missing O atom with H added, near the boundary of amorphous HfO₂ on amorphous Al₂O₃, 0.1 Å into the a-Al₂O₃ from interface 1 by HSE06 (remark: one site in one model; the passivant doesn't stay bonded at the defect; the defect moves or rebonds away from this site; its depth differs with its charge) => shortest bond length of the H atom, to O, charge state +3 0.992 Å, intrinsic atomic orbital charge, H atom, q = +3 0.39 e